Simulation summary

GeNiSiZr (Pm, no. 6), Sb replacing Si (4-fold site), 12.5% Sb substitution
functional: DFT (PBEsol)
mean density of states in a window of roughly ±0.4 eV centred on E_F: 0.528 states/eV per atom

C2TaZr (P4/mmm, no. 123)
functional: revTPSS
remark: doubtful
mean density of states in a window of roughly ±0.4 eV centred on E_F: 0.282 states/eV per atom

HfRhSi (P-62m, no. 189)
functional: DFT-LDA
mean density of states in a window of roughly ±0.4 eV centred on E_F: 0.555 states/eV per atom

AlB2-type B2Mo, neutral missing B atom, calculated in a cell of 24 atoms
functional: r²SCAN+rVV10
mean density of states in a window of roughly ±0.4 eV centred on E_F: 0.435 states/eV per atom

C7Nb2Ta5 (C2/m, no. 12)
functional: DFT (PBEsol)
mean density of states in a window of roughly ±0.4 eV centred on E_F: 0.329 states/eV per atom

Hf2CO (R-3m)
functional: revPBE
mean density of states in a window of roughly ±0.4 eV centred on E_F: 0.267 states/eV per atom

Ta2AsP (Imm2)
functional: DFT (PBE)
mean density of states in a window of roughly ±0.4 eV centred on E_F: 0.201 states/eV per atom

AgSe (F-43m)
functional: DFT (PBE)
mean density of states in a window of roughly ±0.4 eV centred on E_F: 0.861 states/eV per atom

AlC4Nb6Si (P-6m2, no. 187), neutral missing Nb atom (site 1 of 3), calculated in a cell of 48 atoms
functional: DFT (PBE)
mean density of states in a window of roughly ±0.4 eV centred on E_F: 0.386 states/eV per atom

AgCuNi4Sn2 (P4/mmm, no. 123)
functional: DFT (r2SCAN)
mean density of states in a window of roughly ±0.4 eV centred on E_F: 0.517 states/eV per atom

C2Ge2Si3Sn (R3m, no. 160), Bi replacing Sn, substitution level 1/4
functional: PBE+D3
mean density of states in a window of roughly ±0.4 eV centred on E_F: 0.188 states/eV per atom

HfN2Ti2Zr (Cmmm, no. 65), neutral missing Hf atom, calculated in a cell of 24 atoms
functional: DFT (r2SCAN)
mean density of states in a window of roughly ±0.4 eV centred on E_F: 0.552 states/eV per atom

B2InMn2 (Cmmm, no. 65)
functional: DFT (PBEsol)
mean density of states in a window of roughly ±0.4 eV centred on E_F: 0.730 states/eV per atom

La2Pd4Ga3Al3 (P6/mmm)
functional: DFT (PBE)
mean density of states in a window of roughly ±0.4 eV centred on E_F: 0.422 states/eV per atom

C6Hf5Nb (P-3m1, no. 164), neutral missing C atom (site 1 of 3), calculated in a cell of 48 atoms
functional: r²SCAN+rVV10
mean density of states in a window of roughly ±0.4 eV centred on E_F: 0.214 states/eV per atom

MoNiPt (Imm2, no. 44), neutral Pt antisite on the Ni site, calculated in a cell of 27 atoms
functional: DFT (PBEsol)
mean density of states in a window of roughly ±0.4 eV centred on E_F: 0.654 states/eV per atom